Simulation summary

We ran PBE on rhombohedral Cs2HF (R-3m) and found that its lowest Γ-point phonon frequency excluding acoustic modes (imaginary reported as negative) is 37.42 cm^-1.

When trigonal Gd3Sc4InO12 (P3m1) is calculated with B3LYP (remark: doubtful: it includes the strain energy of another functional's geometry), the mixing enthalpy with respect to P-3m1 GdScO3 and P-3m1 ScInO3 is 11.24 meV atom⁻¹.

When a neutral Ti monovacancy (site 2 of 7) in monoclinic ordered Hf0.125Ti0.875Si (Pm) (relative to the pure elements, supercell of 32 atoms) is calculated with PBE, the E_f is 3.19 eV.

When a (010) film of MgAl5 (about 7 Å thick ({110} on the underlying cubic axes), with Zn for the outermost Al) is calculated with PBEsol, the average nearest-neighbor distance is 2.715 Å, the thickness t measured between outermost atomic centres is 6.097 Å and the d_NN between a substituted site and the rest of the film is 2.664 Å.

We ran PET-OMAD-S (machine-learned potential) on monoclinic HgMg4ZnS4Se2 (Cm) and found that its formation energy per atom is -1.05 eV per atom.

We ran LDA on Zn substituting for Fe (site 3 of 4) in Fe5Ni3 (C222) (under +2% of biaxial strain in the (001) plane ({110} on the underlying cubic axes), 20% Zn) and found that its density of states within about 0.4 eV of the Fermi energy is 1.016 states/eV per atom, its spin polarisation near the Fermi level is -45.75 %, its net magnetic moment of the simulation cell (spin only) is 11.44 μ_B and its largest local magnetic moment (spin contribution) is 2.520 μ_B.

We ran PBEsol on orthorhombic NbWMoSi6(100) surface (Fmm2) (d_slab = 9.1 Å) and found that its γ_surf is 2.39 J/m².

In the lab, ZnTe (F-43m) shows a surface energy of 0.56 J/m² ((110) face, fracture energy, fracture experiments). When wurtzite ZnTe(11-20) surface (P63mc) (d_slab = 6.5 Å) is calculated with PBEsol (remark: doubtful: it includes the strain energy of another functional's geometry), the γ_surf is 0.31 J/m².

We ran PBEsol on rhombohedral NaBiSe2(11-20) surface (R3m) (d_slab = 4.9 Å) and found that its electron affinity (EA) is 3.96 eV.

We ran r2SCAN on monoclinic Al5In3N4P4 (Cm) (remark: doubtful: it includes the strain energy of another functional's geometry) and found that its formation energy per atom is -0.60 eV per atom.

When neutral Te on the Cd site in a sheet of PbCdTe2 (supercell of 36 atoms) is calculated with PBE (remark: doubtful), the workfunction is 2.70 eV.

We ran BLYP on a two-dimensional crystal of MoW2S3Se3 and found that its formation energy per atom is -0.67 eV per atom.

We ran r2SCAN+SOC on tetragonal ordered Mg0.5Zn0.5Se (P4/mmm) and found that its density of states within about 0.4 eV of the Fermi energy is 0.076 states/eV per atom.

We ran LDA on tetragonal ordered PbS0.5Se0.5(110) surface (P4/mmm) (d_slab = 12.0 Å) and found that its VBM depth below vacuum is 4.74 eV.

When substitutional In on the Cd site in greenockite (CdS) (1 in every 18 substituted) is calculated with r2SCAN, the cell parameter a is 4.176 Å, the unit-cell edge length c is 6.812 Å, the average bond length at the dopant site (4 nearest neighbors) is 2.559 Å and the ΔV_atom/V_atom is 0.976 %.

When monoclinic ordered MgS0.5Te0.5(010) surface (Cm) (d_slab = 4.3 Å) is calculated with PW91, the VBM depth below vacuum is 6.16 eV.